We ran rev-vdW-DF2 on CH3NCCH/Ru(10-11) and found that its shortest adsorbate-to-substrate C–Ru bond distance is 2.05 angstrom, its shortest adsorbate-to-substrate N–Ru bond distance is 2.11 angstrom, its C–H bond distance in the adsorbate is 1.10 angstrom, its d(C–C) in the adsorbate is 1.40 angstrom and its r_max(C–N), adsorbate-internal bonds is 1.47 angstrom.